Q: What does r2SCAN+D3(BJ) give for SiGeSb₂Se₆ in R3̄ (R3̄ ordering, 0% unlike pairs)?
A: The energy difference ΔE with respect to the R3 ordered configuration is 2.374 meV per atom.

Q: What does vdW-DF3-opt2 give for Cd₂SiGeO₆ in R3̄ (R3̄ ordering, 0% unlike pairs) (remark: doubtful: it includes the strain energy of another functional's geometry)?
A: The energy difference ΔE with respect to the R3 ordered configuration is 11.52 meV per atom.

Q: What does TM give for ScIn₃S₆ in R32 (R32 ordering, 38% unlike pairs) (remark: doubtful: it includes the strain energy of another functional's geometry)?
A: The energy difference ΔE with respect to the R3 ordered configuration is -0.364 meV per atom.

Q: What does r2SCAN+D3(BJ) give for As₃SeS₂Cl₃ in P1 (P1 ordering, 33% unlike pairs)?
A: The energy difference ΔE with respect to the R3 ordered configuration is 56.20 meV per atom.

Q: What does Hartree-Fock give for ZrTiSnS₆ in R3̄ (R3̄ ordering, 0% unlike pairs) (remark: doubtful: it includes the strain energy of another functional's geometry)?
A: The energy difference ΔE with respect to the R3 ordered configuration is -14.39 meV per atom.

Task: estimate the vdW-DF2 result for Ge₂AlTaO₆ in R3̄ (R3̄ ordering, 100% unlike pairs) (remark: doubtful: it includes the strain energy of another functional's geometry).
Answer: energy difference ΔE with respect to the R3 ordered configuration 0.069 meV per atom

Q: What does SOGGA give for PtNi3S6 in R-3 (R-3 order with 50% unlike pairs) (remark: doubtful: it includes the strain energy of another functional's geometry)?
A: The energy difference ΔE with respect to the R3 ordered configuration is -0.572 meV per atom.

Q: What does vdW-DF-C09 give for Li₂SiWO₆ in R3̄ (R3̄ ordering, 100% unlike pairs) (remark: doubtful: it includes the strain energy of another functional's geometry)?
A: The energy difference ΔE with respect to the R3 ordered configuration is 5.448 meV per atom.